DFT results

Compound	Space group	System	Method	Result
C12H8Br2AuN4	P-1	-	r²SCAN+D3(BJ)	maximum distance from H to its first-shell neighbors 1.083 Å
monoclinic C2H5Cl	P21/c	pressure: 2 GPa	r²SCAN+D3(BJ)	maximum distance from H to its first-shell neighbors 1.089 Å; relative volume change -13.58 %
triclinic C4H4Cl2	P-1	pressure: 1.5 GPa	HSE06+D3	maximum distance from H to its first-shell neighbors 1.083 Å; relative volume change -12.34 %
monoclinic C22H17N	C2	pressure: 3 GPa	HSE06+D3	maximum distance from H to its first-shell neighbors 1.081 Å; relative volume change -13.90 %
orthorhombic C6H11AuCl2S3	P212121	uniaxially strained by -1% along [001]	HSE06+D3	maximum distance from H to its first-shell neighbors 1.096 Å
triclinic C7H5NO5	P-1	under biaxial strain of +0.75% in the (001) plane	HSE06+D3	maximum distance from H to its first-shell neighbors 1.082 Å
triclinic C31H16Br2N9	P-1	pressure: 3 GPa	r²SCAN+D3(BJ)	maximum distance from H to its first-shell neighbors 1.087 Å; relative volume change -14.06 %
triclinic C6H12N2S4	P-1	pressure: 1 GPa	r²SCAN+D3(BJ)	maximum distance from H to its first-shell neighbors 1.090 Å; relative volume change -5.202 %
triclinic C10H7N3	P-1	under biaxial strain of +2.4% in the (010) plane	r²SCAN+D3(BJ)	maximum distance from H to its first-shell neighbors 1.084 Å; perpendicular strain ε_⊥ along the (010) normal -2.067 %
triclinic C16H20S2	P-1	pressure: 4 GPa	r²SCAN+D3(BJ)	maximum distance from H to its first-shell neighbors 1.090 Å; relative volume change -16.40 %
C16H11N3	P-1	at 4 GPa	HSE06+D3	maximum distance from H to its first-shell neighbors 1.082 Å; relative volume change -17.36 %
monoclinic Sr2SnH8	C2/m	under biaxial strain of -2% in the (001) plane	hybrid DFT (HSE06)	maximum distance from H to its first-shell neighbors 2.422 Å; perpendicular strain ε_⊥ along the (001) normal 1.033 %